First-principles data

formula  system  functional  remark  isotropic hyperfine parameter a for ¹⁷O [MHz]  oxygen-17 anisotropic hyperfine constant b, defined by A∥ = a + 2b [MHz]  oxygen-17 quadrupole coupling constant (QCC) [MHz]  local spin population from Voronoi analysis [electrons]
monoclinic HfO$_{2}$  point defect Ru$_{Hf}$, charge -3, spin 1/2, about C1 symmetry, nucleus: O with 2 Hf at 1.93 to 1.94 Å, 3.13 Å from the atom with the most spin  PBEsol on HSE06 geometries  this charge is never the stable one  -2.66  -1.10  1.11  0.008